formula & symmetry & case & method & remark & result \\
\hline
BaCuGe3 & I4mm & Sr substituting for Ba, 1 in 5 & GGA-PBEsol & - & near-Fermi-level density of states (DOS, window half-width ≈ 0.4 eV) 0.269 states/eV per atom \\
(010) RbKPt$_2$O$_4$ surface & No. 38 & 9.5 Å thick film & GGA-PBEsol & - & near-Fermi-level density of states (DOS, window half-width ≈ 0.2 eV) 0.529 states/eV per atom \\
(010) HgIn$_2$PbCl$_4$ surface & No. 12 & 6.5 Å thick film & HSE & - & specific surface energy 0.16 J/m^2 \\
LaYCu4Si4 & Cmmm & - & vdW-DF3-opt2 & - & calculated band gap 0.00 eV \\
Sr$_2$Pt$_3$PdSi$_4$ & No. 115 & Pd$_\text{Si}^{0}$ defect (site 1 of 3), supercell size: 30 atoms, reference: pure elements & GGA-PBEsol & - & E$_f$ 1.01 eV \\
Ta5Nb2 & I4/mmm & (001) surface, 11.5 Å film & SevenNet-l3i5 (machine-learned potential) & - & specific surface energy 2.09 J/m^2 \\
(010) Ba$_2$PdPH surface & No. 11 & 8.8 Å thick film & r²SCAN & - & E$_{vac}$ − E$_{CBM}$ 1.38 eV \\
RuZn$_2$Si & No. 194 & - & GGA-PBEsol & - & bulk modulus B 152 GPa \\
(100) CaVAs$_2$O$_8$ surface & No. 12 & 12.0 Å thick film & GGA-PBEsol & - & maximum spin magnetic moment on a single atom 0.167 μB \\
TiRh$_2$Ni & No. 123 & Pd$_\text{Ni}$ defect, 1 in every 8 substituted & r²SCAN & - & near-Fermi-level density of states (DOS, window half-width ≈ 0.4 eV) 0.837 states/eV per atom \\
Bi$_5$SbSe$_2$Te$_7$ & No. 8 & sheet, 1-layer & rVV10 & - & E$_{vac}$ − E$_{CBM}$ 4.74 eV \\
Ti$_7$BiGa$_4$N$_4$ & No. 8 & short dopant–dopant distance & HSE12s & doubtful: it includes the strain energy of another functional's geometry & pairwise interaction energy ΔE$_{int}$ (positive = repulsive) -3.845 eV \\